Simulation summary

cubic PbTiO3 (Pm-3m, no. 221) by HSE06 -> HSE06 minimum same-k energy spacing from the lowest conduction band to the next near the conduction band minimum (up to 5 eV) 0.00 eV
calcite LuBO3 (R-3c, no. 167) by HSE06 -> HSE06 minimum same-k energy spacing from the lowest conduction band to the next near the conduction band minimum (up to 5 eV) 1.32 eV
Ba1 O4 Y2 (Pnma, no. 62) by HSE06 -> HSE06 minimum same-k energy spacing from the lowest conduction band to the next near the conduction band minimum (up to 5 eV) 0.44 eV
ordered Mn3Sn0.125Si0.875O4F2 (Cm, no. 8), carriers: electrons by HSE06 (remark: without spin-orbit coupling) -> HSE06 minimum same-k energy spacing from the lowest conduction band to the next near the conduction band minimum (up to 5 eV) 1.15 eV
GaAlN2 (P3m1) by HSE06 -> HSE06 minimum same-k energy spacing from the lowest conduction band to the next near the conduction band minimum (up to 5 eV) 2.68 eV
Ca1 Ge4 O9 (P321, no. 150), carriers: electrons by HSE06 -> HSE06 minimum same-k energy spacing from the lowest conduction band to the next near the conduction band minimum (up to 5 eV) 1.77 eV
M'-fergusonite HoTaO4 by HSE06 (remark: without spin-orbit coupling) -> HSE06 minimum same-k energy spacing from the lowest conduction band to the next near the conduction band minimum (up to 5 eV) 0.14 eV
wurtzite-derived Mg2SbN3 (Cmc21, no. 36) by HSE06 -> HSE06 minimum same-k energy spacing from the lowest conduction band to the next near the conduction band minimum (up to 5 eV) 2.45 eV
Ho3 O6 Sc1 (Ia-3, no. 206) by HSE06 (remark: without spin-orbit coupling) -> HSE06 minimum same-k energy spacing from the lowest conduction band to the next near the conduction band minimum (up to 5 eV) 0.71 eV
BiGaO3 (Pcca) by HSE06 -> HSE06 minimum same-k energy spacing from the lowest conduction band to the next near the conduction band minimum (up to 5 eV) 1.46 eV
YInO3 (P63cm) by HSE06 -> HSE06 minimum same-k energy spacing from the lowest conduction band to the next near the conduction band minimum (up to 5 eV) 0.90 eV
O4 Pb1 Zr1 (I41/a, no. 88) by HSE06 -> HSE06 minimum same-k energy spacing from the lowest conduction band to the next near the conduction band minimum (up to 5 eV) 1.41 eV
Mg1 O4 Sn1 Zn1 (P4322, no. 95), carriers: electrons by HSE06 -> HSE06 minimum same-k energy spacing from the lowest conduction band to the next near the conduction band minimum (up to 5 eV) 2.43 eV
Ge1 O8 Ti3 (C222, no. 21) by HSE06 -> HSE06 minimum same-k energy spacing from the lowest conduction band to the next near the conduction band minimum (up to 5 eV) 0.45 eV
Ca3 Mo1 N4 (Pmn21, no. 31) by HSE06 -> HSE06 minimum same-k energy spacing from the lowest conduction band to the next near the conduction band minimum (up to 5 eV) 0.07 eV
PrBi7Zr6O24 (P1) by HSE06 (remark: without spin-orbit coupling) -> HSE06 minimum same-k energy spacing from the lowest conduction band to the next near the conduction band minimum (up to 5 eV) 0.37 eV
pyrochlore Cd2Sb2O7 by HSE06 -> HSE06 minimum same-k energy spacing from the lowest conduction band to the next near the conduction band minimum (up to 5 eV) 2.95 eV
Ge1 In2 N4 Zn1 (I-42m, no. 121) by HSE06 -> HSE06 minimum same-k energy spacing from the lowest conduction band to the next near the conduction band minimum (up to 5 eV) 2.78 eV
Sr3Ga2O6 (I4/mmm) by HSE06 -> HSE06 minimum same-k energy spacing from the lowest conduction band to the next near the conduction band minimum (up to 5 eV) 1.54 eV
orthorhombic CaTiO3 (Pnma, no. 62) by HSE06 -> HSE06 minimum same-k energy spacing from the lowest conduction band to the next near the conduction band minimum (up to 5 eV) 0.03 eV
TbGa3(BO3)4 (R32) by HSE06 (remark: without spin-orbit coupling) -> HSE06 minimum same-k energy spacing from the lowest conduction band to the next near the conduction band minimum (up to 5 eV) 0.78 eV
In6 O13 Ra4 (Iba2, no. 45) by HSE06 -> HSE06 minimum same-k energy spacing from the lowest conduction band to the next near the conduction band minimum (up to 5 eV) 1.73 eV
O40 S7 Sn8 Te1 (C2, no. 5), carriers: electrons by HSE06 -> HSE06 minimum same-k energy spacing from the lowest conduction band to the next near the conduction band minimum (up to 5 eV) 1.20 eV
double perovskite Ba2YSbO6 by HSE06 -> HSE06 minimum same-k energy spacing from the lowest conduction band to the next near the conduction band minimum (up to 5 eV) 0.42 eV
Ga1 Ho3 O6 (Cmc21, no. 36) by HSE06 (remark: without spin-orbit coupling) -> HSE06 minimum same-k energy spacing from the lowest conduction band to the next near the conduction band minimum (up to 5 eV) 1.10 eV
Zn2GaPN4 (I-4) by HSE06 -> HSE06 minimum same-k energy spacing from the lowest conduction band to the next near the conduction band minimum (up to 5 eV) 0.75 eV
Ac1 Ga1 O3 (Pm-3m, no. 221) by HSE06 -> HSE06 minimum same-k energy spacing from the lowest conduction band to the next near the conduction band minimum (up to 5 eV) 0.40 eV
Cd2 Cu1 Ga1 Te4 (I-4, no. 82), carriers: electrons by HSE06 -> HSE06 minimum same-k energy spacing from the lowest conduction band to the next near the conduction band minimum (up to 5 eV) 1.39 eV
Ca2SiO4 (Fd-3m) by HSE06 -> HSE06 minimum same-k energy spacing from the lowest conduction band to the next near the conduction band minimum (up to 5 eV) 2.78 eV
PrAlTeO6 (P-31c) by HSE06 (remark: without spin-orbit coupling) -> HSE06 minimum same-k energy spacing from the lowest conduction band to the next near the conduction band minimum (up to 5 eV) 0.56 eV
Al2 Be1 N4 Si1 (I-42m, no. 121) by HSE06 -> HSE06 minimum same-k energy spacing from the lowest conduction band to the next near the conduction band minimum (up to 5 eV) 0.00 eV
As1 Bi1 Mg2 O6 (Cmcm, no. 63) by HSE06 -> HSE06 minimum same-k energy spacing from the lowest conduction band to the next near the conduction band minimum (up to 5 eV) 0.87 eV